| crystal | symmetry | case | functional | remark | surface formation energy [J m-2] |
|---|---|---|---|---|---|
| Hf7SiO16(0 1 1) surface | P1 | - | r2SCAN meta-GGA | - | 1.3 |
| ScNiRu(0 1 3) surface | Imma | spin-unpolarized | r2SCAN meta-GGA | - | 2.2 |
| realgar (As4S4) | P21/c | (210) surface | r2SCAN+rVV10 | - | 0.2 |
| BaSn3S4 | Pm | (110) surface | r2SCAN meta-GGA | - | 0.3 |
| Bi3InS6(11-20) surface | R3m | - | r2SCAN+rVV10 | - | 0.6 |
| RuAl3(1 1 0) surface | P42/mnm | - | r2SCAN+rVV10 | - | 2.0 |
| LaY15Mo16O48(1 0 -1) surface | Cm | - | r2SCAN+U | - | 1.7 |
| PbTiO4(1 0 0) surface | I41md | - | r2SCAN meta-GGA | - | 0.8 |
| Mn4Ir7Ge6 | Im-3m | (110) surface | r2SCAN meta-GGA | - | 1.7 |
| Cu2CdSiSe2S2(1 0 0) surface | C2 | - | r2SCAN meta-GGA | - | 0.3 |
| Mg2Ru5B4(1 0 0) surface | Pbam | - | r2SCAN meta-GGA | - | 2.1 |
| Ag2SnTeS2(0 1 1) surface | Imm2 | - | r2SCAN+rVV10 | may be polar | 0.6 |